Computed values

crystal & space group & functional & result \\
\hline
MnRh7 & Fm-3m, #225 & r²SCAN & manganese 3d occupation number per atom 5.5; manganese 3d band centre (filled states only, Fermi level at zero) -2.73 eV; rhodium 4d occupation number per atom 8.2; rhodium 4d band centre (filled states only, Fermi level at zero) -2.96 eV \\
K2Sc2US6 & C2/m, #12 & r2SCAN+rVV10 shifted to the HSE06 gap & computed absorption edge offset above E_g 0.03 eV; direct absorption onset at α = 10 μm⁻¹ 3.24 eV; direct contribution to the absorption coefficient at 589 nm 0.00 per μm; photovoltaic efficiency limit of a 0.5 μm film from direct optical transitions 7.3 % \\